Simulation summary

Within r²SCAN, an O atom (bonded to 1 In and 3 Ga; to 1 In and 2 Ga without the defect; 2.72 Å from the defect) at interstitial H (charge -1; as H on metal; nearest metals Ga at 1.7 Å, Zn at 1.8 Å, Ga at 2.9 Å, Zn at 2.9 Å and Ga at 3.2 Å) in glassy InGaZnO<sub>4</sub> (remark: such values missed their lab check; a learned potential made the glass; usually not the lowest form at this charge) is found to have a ¹⁷O quadrupole coupling constant (C_Q) of -1.34 MHz and an asymmetry parameter of the nuclear quadrupole interaction of 0.36.
An O atom (bonded to 2 Ga and 1 Zn; 3.69 Å from the defect) at interstitial H (charge +1; as a hydroxyl; nearest metals Ga at 2.5 Å, Ga at 2.5 Å, Zn at 2.6 Å, Zn at 2.9 Å and Ga at 3.1 Å) in amorphous gallium-zinc oxide (5:1 Ga:Zn) was studied in r²SCAN (remark: such values missed their lab check; a learned potential made the glass), where its ¹⁷O quadrupole coupling constant (C_Q) equals 5.66 MHz and its asymmetry parameter of the nuclear quadrupole interaction equals 0.57.
An O atom (bonded to 4 Zn; 3.04 Å from the defect) at an O vacancy (charge +2; the missing O was bonded to 2 Ga and 1 Zn; nearest metals Zn at 2.7 Å, Ga at 2.7 Å, Ga at 3.1 Å, Zn at 3.7 Å and Ga at 3.8 Å) in amorphous Ga-Zn oxide (Ga:Zn = 1:1) was studied in HSE06 on r2SCAN geometries (remark: such values missed their lab check; a learned potential made the glass), where its ¹⁷O quadrupole coupling constant (C_Q) equals 2.06 MHz.
An O atom (bonded to 2 Ga and 2 Zn; 3.39 Å from the defect) at an O vacancy (charge 0; the missing O was bonded to 3 Ga; nearest metals Ga at 1.6 Å, Ga at 1.7 Å, Ga at 2.4 Å, Ga at 2.8 Å and Zn at 3.1 Å) in amorphous Ga-Zn oxide (Ga:Zn = 2:1) was studied in r²SCAN (remark: such values missed their lab check; a learned potential made the glass; includes a lasting rearrangement of the glass), where its ¹⁷O quadrupole coupling constant (C_Q) equals -3.49 MHz and its asymmetry parameter of the nuclear quadrupole interaction equals 0.42.
An O atom (bonded to 1 In and 3 Zn; 2.96 Å from the defect) at an O vacancy holding one H (charge -1; as H on metal; the missing O was bonded to 1 In and 3 Zn; nearest metals Zn at 1.8 Å, Zn at 2.1 Å, In at 2.2 Å, Zn at 2.4 Å and Zn at 3.3 Å) in amorphous In-Zn oxide (In:Zn = 1:1) was studied in LAK on r2SCAN geometries (remark: such values missed their lab check; a learned potential made the glass; it may ionize in a larger cell; metals trap two of the electrons, and in HSE06 such forms are almost never as stable as charge +1), where its ¹⁷O quadrupole coupling constant (C_Q) equals 2.97 MHz.
An O atom (bonded to 2 Ga; to 3 Ga without the defect; 2.82 Å from the defect) at interstitial H (charge -1; as a hydroxyl; nearest metals Ga at 2.5 Å, In at 2.6 Å, Ga at 2.7 Å, Ga at 3.0 Å and Ga at 3.1 Å) in amorphous indium-gallium oxide (1:5 In:Ga) was studied in LAK on r2SCAN geometries (remark: such values missed their lab check; a learned potential made the glass; metals trap two of the electrons, and in HSE06 such forms are almost never as stable as charge +1), where its ¹⁷O quadrupole coupling constant (C_Q) equals -4.63 MHz.
An O atom (bonded to 1 In, 1 Ga and 2 Zn at 1.90 to 2.24 Å) in In-Ga-Zn oxide (amorphous, 5:1:3 metal atomic ratio) (quenched structure 4, no defects) was studied in LAK on r2SCAN geometries (remark: such values missed their lab check; a learned potential made the glass), where its ¹⁷O quadrupole coupling constant (C_Q) equals 2.38 MHz.
Within r²SCAN, an O atom (bonded to 3 In at 2.04 to 2.15 Å) in In-Ga-Zn oxide (amorphous, 4:1:1 metal atomic ratio) (quenched structure 1, no defects) (remark: such values missed their lab check; a learned potential made the glass) is found to have a ¹⁷O quadrupole coupling constant (C_Q) of 5.31 MHz and an asymmetry parameter of the nuclear quadrupole interaction of 0.72.
Within r²SCAN, an O atom (bonded to 1 In and 3 Zn; 3.40 Å from the defect) at an O vacancy holding one H (charge +1; as H on metal; the missing O was bonded to 1 In, 1 Ga and 2 Zn; nearest metals Ga at 1.9 Å, Zn at 2.0 Å, Zn at 2.4 Å, In at 2.8 Å and Zn at 3.6 Å) in In-Ga-Zn oxide (amorphous, 1:3:6 metal atomic ratio) (remark: such values missed their lab check; a learned potential made the glass) is found to have a ¹⁷O quadrupole coupling constant (C_Q) of 3.71 MHz and an asymmetry parameter of the nuclear quadrupole interaction of 0.77.
An O atom (bonded to 2 Ga and 1 Zn; 3.21 Å from the defect) at an O vacancy (charge 0; the missing O was bonded to 1 In, 1 Ga and 2 Zn; nearest metals Zn at 1.6 Å, Ga at 1.8 Å, Zn at 1.8 Å, In at 2.9 Å and Zn at 3.4 Å) in In-Ga-Zn oxide (amorphous, 2:1:2 metal atomic ratio) was studied in r²SCAN (remark: such values missed their lab check; a learned potential made the glass), where its ¹⁷O quadrupole coupling constant (C_Q) equals 5.64 MHz and its asymmetry parameter of the nuclear quadrupole interaction equals 0.35.
An O atom (bonded to 1 Ga and 3 Zn; 3.06 Å from the defect) at an O vacancy (charge 0; the missing O was bonded to 1 In, 1 Ga and 2 Zn; nearest metals Ga at 1.7 Å, In at 1.9 Å, Zn at 2.4 Å, Zn at 2.9 Å and Zn at 2.9 Å) in In-Ga-Zn oxide (amorphous, 3:1:2 metal atomic ratio) was studied in LAK on r2SCAN geometries (remark: such values missed their lab check; a learned potential made the glass; includes a lasting rearrangement of the glass), where its ¹⁷O quadrupole coupling constant (C_Q) equals 3.04 MHz.
Within LAK on r2SCAN geometries, an O atom (bonded to 4 In; 3.50 Å from the defect) at an O vacancy holding one H (charge -1; as H on metal; the missing O was bonded to 2 In and 1 Ga; nearest metals In at 1.8 Å, In at 2.2 Å, Ga at 2.9 Å, Ga at 3.2 Å and Ga at 3.2 Å) in amorphous indium-gallium oxide (2:1 In:Ga) (remark: such values missed their lab check; a learned potential made the glass; it may ionize in a larger cell; metals trap two of the electrons, and in HSE06 such forms are almost never as stable as charge +1; the sign means little, as η is near 1) is found to have a ¹⁷O quadrupole coupling constant (C_Q) of -1.40 MHz.
An O atom (bonded to 5 In; 2.95 Å from the defect) at an O vacancy (charge 0; the missing O was bonded to 3 In; nearest metals In at 1.5 Å, In at 1.8 Å, In at 3.0 Å, In at 3.6 Å and In at 3.7 Å) in glassy In<sub>2</sub>O<sub>3</sub> was studied in r²SCAN (remark: such values missed their lab check; a learned potential made the glass), where its ¹⁷O quadrupole coupling constant (C_Q) equals -1.12 MHz and its asymmetry parameter of the nuclear quadrupole interaction equals 0.20.
Within LAK on r2SCAN geometries, an O atom (bonded to 1 In and 3 Zn; 3.83 Å from the defect) at interstitial H (charge +1; as a hydroxyl; nearest metals Zn at 2.3 Å, Ga at 2.5 Å, Zn at 2.5 Å, In at 2.6 Å and Zn at 2.9 Å) in In-Ga-Zn oxide (amorphous, 1:1:4 metal atomic ratio) (remark: such values missed their lab check; a learned potential made the glass; includes a lasting rearrangement of the glass) is found to have a ¹⁷O quadrupole coupling constant (C_Q) of 1.73 MHz.
An O atom (bonded to 3 Ga; 3.98 Å from the defect) at an O vacancy (charge 0; the missing O was bonded to 3 Ga; nearest metals Ga at 1.5 Å, Ga at 1.7 Å, Ga at 2.0 Å, Ga at 2.8 Å and Ga at 3.1 Å) in amorphous Ga2O3 was studied in LAK on r2SCAN geometries (remark: such values missed their lab check; a learned potential made the glass), where its ¹⁷O quadrupole coupling constant (C_Q) equals 4.29 MHz.
Within r²SCAN, an O atom (bonded to 3 In; 3.28 Å from the defect) at interstitial H (charge +1; as a hydroxyl; nearest metals Zn at 2.5 Å, Zn at 2.6 Å, Ga at 2.7 Å, In at 2.7 Å and In at 2.9 Å) in In-Ga-Zn oxide (amorphous, 2:2:1 metal atomic ratio) (remark: such values missed their lab check; a learned potential made the glass) is found to have a ¹⁷O quadrupole coupling constant (C_Q) of 5.62 MHz and an asymmetry parameter of the nuclear quadrupole interaction of 0.50.
Within LAK on r2SCAN geometries, an O atom (bonded to 1 In and 2 Ga at 1.86 to 2.30 Å) in In-Ga-Zn oxide (amorphous, 1:2:1 metal atomic ratio) (quenched structure 1, no defects) (remark: such values missed their lab check; a learned potential made the glass) is found to have a ¹⁷O quadrupole coupling constant (C_Q) of 4.62 MHz.
Within LAK on r2SCAN geometries, an O atom (bonded to 1 In, 2 Ga and 1 Zn; to 1 In, 1 Ga and 1 Zn without the defect; 2.57 Å from the defect) at interstitial H (charge -1; as H on metal; nearest metals Zn at 1.7 Å, In at 1.8 Å, Ga at 2.8 Å, In at 3.2 Å and Zn at 3.2 Å) in In-Ga-Zn oxide (amorphous, 1:3:2 metal atomic ratio) (remark: such values missed their lab check; a learned potential made the glass; the structure isn't a minimum in HSE06; usually not the lowest form at this charge) is found to have a ¹⁷O quadrupole coupling constant (C_Q) of -2.67 MHz.
An O atom (bonded to 1 In, 1 Ga and 2 Zn; 3.15 Å from the defect) at interstitial H (charge -1; as a hydroxyl; nearest metals Zn at 2.4 Å, Zn at 2.5 Å, In at 2.5 Å, Zn at 2.5 Å and In at 2.9 Å) in amorphous In-Ga-Zn oxide (In:Ga:Zn = 5:1:6) was studied in LAK on r2SCAN geometries (remark: such values missed their lab check; a learned potential made the glass; metals trap two of the electrons, and in HSE06 such forms are almost never as stable as charge +1; includes a lasting rearrangement of the glass), where its ¹⁷O quadrupole coupling constant (C_Q) equals -2.22 MHz.
Within HSE06 on r2SCAN geometries, an O atom (bonded to 4 In and 1 Zn; 2.66 Å from the defect) at an O vacancy holding one H (charge -1; as H on metal; the missing O was bonded to 2 In and 2 Zn; nearest metals Zn at 2.0 Å, In at 2.3 Å, In at 2.4 Å, Ga at 2.5 Å and Zn at 2.6 Å) in In-Ga-Zn oxide (amorphous, 3:1:1 metal atomic ratio) (remark: such values missed their lab check; a learned potential made the glass; it may ionize in a larger cell; metals trap two of the electrons, and in HSE06 such forms are almost never as stable as charge +1) is found to have a ¹⁷O quadrupole coupling constant (C_Q) of -2.22 MHz.
An O atom (bonded to 3 In and 1 Zn; 2.84 Å from the defect) at interstitial H (charge -1; as H on metal; nearest metals In at 1.9 Å, In at 1.9 Å, In at 3.1 Å, Zn at 3.1 Å and Zn at 3.2 Å) in amorphous In-Zn oxide (In:Zn = 1:2) was studied in LAK on r2SCAN geometries (remark: such values missed their lab check; a learned potential made the glass; usually not the lowest form at this charge), where its ¹⁷O quadrupole coupling constant (C_Q) equals -2.52 MHz.
An O atom (bonded to 2 In, 1 Ga and 1 Zn at 1.86 to 2.57 Å) in In-Ga-Zn oxide (amorphous, 10:1:1 metal atomic ratio) (quenched structure 1, no defects) was studied in HSE06 on r2SCAN geometries (remark: such values missed their lab check; a learned potential made the glass), where its ¹⁷O quadrupole coupling constant (C_Q) equals 2.41 MHz.
An O atom (bonded to 3 In; 3.62 Å from the defect) at interstitial H (charge -1; as H on metal; nearest metals In at 1.8 Å, Ga at 1.8 Å, Zn at 2.8 Å, Ga at 3.0 Å and In at 3.1 Å) in In-Ga-Zn oxide (amorphous, 2:3:1 metal atomic ratio) was studied in LAK on r2SCAN geometries (remark: such values missed their lab check; a learned potential made the glass; usually not the lowest form at this charge), where its ¹⁷O quadrupole coupling constant (C_Q) equals 5.09 MHz.
An O atom (bonded to 2 In and 2 Zn; 3.00 Å from the defect) at an O vacancy holding two H (charge +2; as one H on metal and a hydroxyl; the missing O was bonded to 1 In, 1 Ga and 2 Zn; nearest metals In at 2.0 Å, Zn at 2.2 Å, Zn at 2.4 Å, Ga at 2.6 Å and Zn at 3.5 Å) in In-Ga-Zn oxide (amorphous, 1:1:2 metal atomic ratio) was studied in HSE06 on r2SCAN geometries (remark: such values missed their lab check; a learned potential made the glass; includes a lasting rearrangement of the glass), where its ¹⁷O quadrupole coupling constant (C_Q) equals 1.15 MHz.